Compound; Symmetry; Functional; Shear modulus [GPa]; Modulus of elasticity in tension [GPa]
TiSc₂B₅C; Amm2; r2SCAN+rVV10; 237; 529
Ga₂Rh₃Y; P3̄m1; r2SCAN; 46.8; 126